## monoclinic lanthanum orthotantalate (C2/c)
HSEsol results
magnetization M: 0.0 μB/atom

## tetragonal NiPt$_2$Se$_3$ (P4$_2$/mbc)
HSE06 results
magnetization M: 0.0 μB/atom